Calculated properties

PBEsol run on ordered Hf0.5Zr0.5Se2, 2D sheet, +1% biaxial strain in its plane finished: mean nearest-neighbor separation = 2.665 Å, out-of-plane distance between the outermost atoms = 3.121 Å, shortest Se–neighbor distance in the first coordination shell = 2.659 Å, first-shell Se bond distance (max.) = 2.685 Å